Simulation summary

CdHg₄Te₅ (I4̄); PET-MAD-S 1.6 (machine-learned potential); ΔHf -0.29 eV/atom
Sc₄As₃S (Cmmm), Lu_Sc (next to 4 As and 2 S), 1 of 16 replaced; GGA-PBEsol; energy of substitution -0.03 eV
Mg₂CdAg₃Cu₂ (C222); r²SCAN; V/N 16.4 Å^3/atom
CsRbAg₂Br₆ (I4̄m2); GGA-PBEsol; V/N 30.4 Å^3/atom
Al₂GeTe (110) (I4̄2d), 19.0 Å slab; HSE; CBM depth below vacuum 4.09 eV
La2AgAl7 (P4mm), Pb substituting for Al (site 4 of 5), 1 in 28; GGA-PBEsol; energy of substitution 0.96 eV
alpha-cristobalite SiO2 (P41212), Nb substituting for Si, 25% Nb; TASK; net spin magnetic moment per cell 0.998 μ_B; largest local magnetic moment (spin contribution) 0.720 μ_B
Y₅InGa₂ (Fmmm), Hg_In, 1 of 4 replaced; HSEsol; electronic DOS in a window of about ±0.4 eV centered on the Fermi energy 0.637 states/eV per atom
TiAg₂Cu₃Al₄ (Cm), Cd_Ag (13-fold site), 1 of 6 replaced; r²SCAN; unit-cell edge length a 13.04 Å; b 4.167 Å; cell length c 6.444 Å; average bond length at the dopant site (13 nearest neighbors) 2.887 Å; relative change in volume per atom 1.037 %
Ba₃PtAs₄ (C2/m), Pd_Pt, 1 of 5 replaced; r²SCAN; unit-cell edge length a 7.783 Å; b 16.23 Å; cell length c 5.128 Å; average bond length at the dopant site (4 nearest neighbors) 2.525 Å; relative change in volume per atom 0.131 %
ScMo₂Al₄ (I4/mmm); HISS; electronic DOS in a window of about ±0.4 eV centered on the Fermi energy 0.322 states/eV per atom; VRH shear modulus G 104.5 GPa; Young's modulus (Voigt–Reuss–Hill average) 256.0 GPa; single-crystal elastic constant C11 282.6 GPa; single-crystal elastic constant C12 109.7 GPa; single-crystal elastic constant C13 58.58 GPa
FeAu₄, thin film exposing the (101) face, around 8 Å thick, {551} surface in the parent cubic setting, substitutional Hg on the outermost Au sites; GGA-PBEsol; mean NN distance 2.687 Å; thickness excluding van der Waals radii 8.165 Å; substituent–host NN distance in the slab 2.765 Å
Mg₅SSe₄ (010) (Immm), 5.4 Å slab; r²SCAN; VBM depth below vacuum 5.69 eV
MgCo (Fd3̄m); r²SCAN; electronic DOS in a window of about ±0.4 eV centered on the Fermi energy 0.809 states/eV per atom; spin polarisation near the Fermi level -56.79 %; largest local magnetic moment (spin contribution) 1.979 μ_B
Sc₂Cu₄Ga₃Al (P4̄m2), Ni_Cu (site 1 of 3), 1 of 16 replaced; r²SCAN; energy of substitution -0.26 eV
L12 Fe₃Ge, Sc_Fe, 1 of 24 replaced; GGA-PBEsol; electronic DOS in a window of about ±0.4 eV centered on the Fermi energy 0.946 states/eV per atom; spin polarisation near the Fermi level -45.22 %; net spin magnetic moment per cell 46.21 μ_B; largest local magnetic moment (spin contribution) 2.264 μ_B
VWMoGe₆ (100) (Fmm2), 4.6 Å slab; r²SCAN; mean NN distance 2.558 Å; distance between the top and bottom atomic planes of the slab 2.949 Å; shortest interatomic distance d_min 2.451 Å
Ir₄Co (110) (I4/m), 12.6 Å slab; HSE12s (remark: doubtful: it includes the strain energy of another functional's geometry); surface formation energy 3.34 J m⁻²
HfSn₂S₂Se₄ (C2/m), atomically thin sheet, 1L; HLE17; calculated smallest direct gap 1.089 eV
ZrSn₃Se₈ (P2/m), atomically thin sheet, 1L; r2SCAN+D3(BJ); ΔHf -0.62 eV/atom
InAl₂AsSb₂ (P1); OFR2; calculated largest spacing between adjacent energy levels near the Fermi level 0.444 eV; calculated occupied-unoccupied gap 0.444 eV
Al₂NP (110) (Pmc2₁), 6.0 Å slab; HSE; calculated bandgap energy 3.00 eV
Ba₂CePtO₆ (Fm3̄m), V_Ce⁰, cell size N_atoms = 40; r²SCAN; calculated largest spacing between adjacent energy levels near the Fermi level 1.181 eV; calculated occupied-unoccupied gap 0.000 eV
GaAlPSb (010) (Cm), 8.2 Å slab; GGA-PBEsol; surface formation energy 0.57 J m⁻²